compound & symmetry & functional & elastic Debye temperature [K] \\
\hline
Ir7Rh3 & C2/m & DFT (PBEsol) & 460.2 \\
Co$_2$Ni$_7$PtPd$_2$ & I4mm, tetragonal & PET-OMat-S (machine-learned potential) & 405.4 \\
CdZnSnPbAs$_4$ & I$\bar{4}$, tetragonal & PET-MAD-S 1.6 (machine-learned potential) & 224.2 \\
Ta2RuNiSi2 & R3m & DFT (PBEsol) & 388.7 \\
Ga3AlN3As & Pm & DFT (PBEsol) & 496.6 \\
Pd$_3$PtZnCd & I4/mmm, tetragonal & PET-OMat-S (machine-learned potential) & 255.4 \\
K4Pd2Te3Se & Cm & DFT (r2SCAN) & 126.2 \\
MgCu$_3$O$_4$ & Pm$\bar{3}$m, cubic & MACE-MPA-0 (machine-learned potential) & 427.1 \\
V$_2$Ru$_2$Ga & Cmcm, orthorhombic & DFT (PBEsol) & 481.5 \\
NiPtBi2 & P-3m1 & vdW-DF-C09 & 194.5 \\
ZrTa$_2$WC$_4$ & C2/m, monoclinic & DFT (PBEsol) & 600.5 \\
Li4BaSrO4 & C2/m & rigid-ion Morse (force field) & 409.6 \\